1. the reaction POF3* → PF3* + O* on Mo(110): RPBE//rev-vdW-DF2 forward activation barrier from the adsorbed reactant 0.01 eV, apparent activation barrier, referenced to the gas-phase reactant -0.70 eV
2. reaction Ru(C6H6)(chd)* → Ru(chd)* + C6H6* on Ru(0001) precovered with 10.1 H per nm², 1.59 nm² cell, chd: 1,3-cyclohexadiene: RPBE//rev-vdW-DF2 (remark: the search may have missed a lower arrangement of the layer; the path may rise further; only an estimate, as no saddle converged; the reactant is unbound in this method, so this means little) forward activation barrier from the adsorbed reactant 1.03 eV